r2SCAN run on Sc5ZnGa4 (P4/mmm) finished: field gradient Vzz (Zn) = 2.25 ×10²¹ V/m², field gradient's asymmetry (Zn) = 0.00, quadrupole coupling size (Zn) = 6.64 MHz, highest NQR line (Zn) = 1.99 MHz
r2SCAN+rVV10 run on Tl3IBr2 (Immm) finished: hole mass (along b) = 0.28 m_e, hole mass (along c) = 0.53 m_e, hole mass (along a) = 0.56 m_e
r2SCAN run on Sc4Mg3Ga intermetallic (P4/mmm) finished: mean Bader basin volume (Sc) = 16.6 Å³, mean Bader basin volume (Mg) = 25.9 Å³, mean Bader basin volume (Ga) = 31.8 Å³
r2SCAN run on YSc2S4 (yttrium scandium sulfide) (Cmcm) (remark: metallic, and in good metals electrons carry most of the heat) finished: bulk over shear modulus = 1.86, longitudinal sound speed = 6.51 km/s, transverse sound speed = 3.64 km/s, mean sound speed = 4.06 km/s, Debye temperature = 443 K, minimum lattice thermal conductivity = 1.0 W/(m K)
r2SCAN+rVV10 run on Rb3MnSc3Te8 (R-3m) finished: spin polarisation of current = 53 %
r2SCAN run on YFe4B2 (yttrium iron boride) (Cmmm) finished: reflectance (450 nm) = 51 %, reflectance (550 nm) = 53 %, reflectance (633 nm) = 58 %, reflectance (650 nm) = 59 %
r2SCAN run on Sc5CS4 (I4/mmm) finished: interband ε2 (3 eV) = 4.7, interband ε2 (5 eV) = 6.6
r2SCAN run on CaAgAs (P63/mmc) finished: field gradient Vzz (Ca) = 0.22 ×10²¹ V/m², field gradient's asymmetry (Ca) = 0.00, quadrupole coupling size (Ca) = 0.222 MHz, highest NQR line (Ca) = 0.048 MHz, field gradient Vzz (Ag) = 17.2 ×10²¹ V/m², field gradient's asymmetry (Ag) = 0.00
r2SCAN+rVV10 run on Ba2ScMg2Bi4 intermetallic (C2/m) finished: nearest neighbours (Mg–Bi) = 2.85 Å, nearest neighbours (Sc–Bi) = 3.10 Å, nearest neighbours (Ba–Bi) = 3.48 Å
r2SCAN run on Co4PdS8 (cobalt palladium sulfide) (C2/m) finished: reflectance (450 nm) = 47 %, reflectance (550 nm) = 44 %, reflectance (633 nm) = 45 %, reflectance (650 nm) = 45 %
r2SCAN+U run on SrMn3O(PO4)3 (P21/m) finished: volume = 12.0 Å³ per atom
r2SCAN+rVV10 run on C4H5N3 (Cmc21) finished: mean Bader basin volume (C) = 8.1 Å³, mean Bader basin volume (H) = 5.0 Å³, mean Bader basin volume (N) = 17.7 Å³
r2SCAN run on Pd5Sb2Se2 (C2/m) finished: reflectance (450 nm) = 56 %, reflectance (550 nm) = 62 %, reflectance (633 nm) = 64 %, reflectance (650 nm) = 65 %
r2SCAN+rVV10 run on NiFeSe2 (nickel iron selenide) (P-4m2) finished: field gradient Vzz (Ni) = -4.04 ×10²¹ V/m², field gradient's asymmetry (Ni) = 0.59, quadrupole coupling size (Ni) = 15.8 MHz, highest NQR line (Ni) = 8.35 MHz, field gradient Vzz (Fe) = 1.21 ×10²¹ V/m², field gradient's asymmetry (Fe) = 0.00
r2SCAN+rVV10 run on C6H6AgClN4O4 (P-1) finished: electrons per atom (filled shells, Ag 4d) = 9.8, band centre from the valence band top (filled shells, Ag 4d) = -2.10 eV, electrons per atom (filled shells, C 2p) = 2.8, band centre from the valence band top (filled shells, C 2p) = -5.46 eV, electrons per atom (filled shells, O 2p) = 4.7, band centre from the valence band top (filled shells, O 2p) = -4.33 eV
r2SCAN run on SmNi2As2 (samarium nickel arsenide) (I4/mmm) finished: plasma frequency = 4.41 eV, rms Fermi velocity = 5.95 ×10⁵ m/s, resistivity times mean free path = 15.4 ×10⁻¹⁶ Ω m², lowest plasma frequency = 4.15 eV, highest plasma frequency = 4.88 eV, resistivity times mean free path along best axis = 12.5 ×10⁻¹⁶ Ω m²